DFT results

Within r²SCAN, a neutral Al-on-B antisite (next to 1 P) in Al3B2P3As2 (R3m) (70-atom cell, from the pure elements) is found to have a formation enthalpy of -1.18 eV. Within GGA-PBEsol, LiPoSeS (F222) is found to have a c-axis lattice parameter of 11.09 Å, a mass per unit volume of 5.897 g/cc, an avg. NN distance rNN of 2.752 Å and a mean Li–neighbor distance (6 nearest neighbors) of 2.843 Å. Within r²SCAN, the (100) face of Ba3Sn2 (P4_32_12) (9.8 Å thick film) is found to have an avg. NN distance rNN of 3.298 Å, a slab thickness d between the centres of the outermost atoms of 9.178 Å and a shortest interatomic distance of 2.956 Å. BaSr2PbO5 (P-42m) was studied in r²SCAN, where its V/N equals 19.5 Å³ per atom. Within HSE06, a neutral Cs vacancy (next to 2 H) in Cs4TeHI (I4mm) (supercell size: 35 atoms) is found to have a net magnetic moment of the simulation cell (spin only) of 1 Bohr magnetons and a maximum spin magnetic moment on a single atom of 0.214 Bohr magnetons. A Pt-for-Ru substitution in Ba2LaRuO6 (R-3) (on 1 of 4 sublattice sites) was studied in mTASK (remark: not the ground state), where its calculated max. energy gap near EF equals 1.403 eV and its calculated occupied-unoccupied gap equals 0.000 eV. Within r²SCAN, CaMg4Ir (Pmma) is found to have a lattice parameter along the a axis of 8.705 Å, a b-axis length of 4.243 Å and a c-axis lattice parameter of 7.501 Å. Within r²SCAN, Pt5Ni7 (C2/m) (remark: without LO-TO splitting) is found to have a highest phonon wavenumber at q = 0 (without LO–TO splitting) of 249 cm⁻¹.